Simulation summary

| crystal | space group | case | theory | net magnetization [μB per atom] |
|---|---|---|---|---|
| HfMn3Ga8 | #156 | - | r2SCAN | 0.93 |
| Co5Cu3 | R-3m | +1.5% biaxial strain in the (0001) plane | PBEsol | 1.06 |
| Nb2Co7 | #12 | (100) plane strained biaxially by -0.8% | PBEsol | 0.58 |
| Gd2Au2In | #127 | - | HSE06 | 3.00 |